Computed values

formula & space group & case & functional & remark & result \\
\hline
MnHfAs$_2$O$_8$ & I-4m2 & Cl$_{\mathrm{O}}$ defect (2-fold site), 1 of 24 replaced & DFT (PBEsol) & not the ground state; doubtful & computed widest gap in the density of states around E$_F$ 1.240 eV \\
InGa$_7$P$_7$As & Cm & As$_{\mathrm{P}}^{0}$ defect (site 3 of 4), 32-atom supercell & HSE06 hybrid DFT & - & mean outward relaxation of the nearest neighbours around the defect 0.062 angstrom; maximum atomic displacement in the host lattice 0.065 angstrom \\